DFT results

## amorphous Al2O3 on amorphous InGaZnO4, N on O's site with added H (charge 0; 0.7 Å into the amorphous InGaZnO4 from the interface; nearest its centre are N at 0.5 Å, H at 0.5 Å and Zn at 2.1 Å) in a stack
PBEsol on HSE06 geometries results
remark: atoms' shifts narrowly missed their lab check; one small model of the interface; includes a wider rearrangement of the stack
initial-state O 1s binding-energy shift caused by the defect (one atom 2.9 Å from the defect's centre): 0.05 eV
initial-state O 1s binding-energy shift caused by the defect (one atom 3.0 Å from the defect's centre): -0.20 eV
initial-state O 1s binding-energy shift caused by the defect (one atom 3.1 Å from the defect's centre): 0.11 eV
initial-state Zn 2p binding-energy shift caused by the defect (one atom 3.1 Å from the defect's centre): -0.09 eV
initial-state O 1s binding-energy shift caused by the defect (one atom 3.2 Å from the defect's centre): 0.01 eV
initial-state Ga 2p binding-energy shift caused by the defect (one atom 3.4 Å from the defect's centre): -0.09 eV

## reaction Si2H6* → 2 SiH3* on Si-terminated tetragonal MoSi2(112) precovered with 4.0 N(CH3)2 per nm², A = 1.24 nm²
optB88-vdW//rev-vdW-DF2 results
remark: not checked against measurements; an adsorbed state may be short-lived
reaction energy (each species adsorbed separately): -0.38 eV